Computed values

At the PBEsol on r2SCAN+rVV10 geometries level, a substrate-free HfO2 film 6 cation layers thick, cut parallel to the (101) plane of the tetragonal P42/nmc crystal (indexed on a 3.6 × 3.6 × 5.2 Å cell, with 2 H2O taken up on each face, doped with 2 Al for Hf and 1 O vacancy per 45 Å² cell, dopants in the outermost cation layer at the face with the lower vacuum level before doping) (remark: the same calculation in r2SCAN+rVV10 missed its lab check; includes the doped film's leaving its phase) shows an Al segregation energy ΔE_seg (mid-film reference, negative when energetically preferred) of -0.450 eV per Al.
At the r2SCAN+rVV10 level, a freestanding (100)-oriented ZrO2 thin film 6 cation layers thick, cut from the ferroelectric orthorhombic Pca2_1 phase (polar axis c, 1×2 cell, bare, doped with 1 Al for Zr and 1 F for O per 51 Å² cell, dopants in the outermost cation layer) (remark: this method missed its lab check; the doped film is only metastable; the doped film is only metastable with the dopants in the middle) shows an Al segregation energy ΔE_seg (mid-film reference, negative when energetically preferred) of -1.413 eV per Al.